DFT results

When the RbF(100)/KZnF₃(100) interface is calculated with r²SCAN+rVV10, the work of interfacial separation is 1.40 J/m^2, the shortest distance across the interface is 2.03 Å and the interfacial dipole energy is -2.33 eV.

When Lu4Nb5Mo3Ga6C6 (Cm) is calculated with DFT (PBEsol), the bulk modulus B is 154 GPa.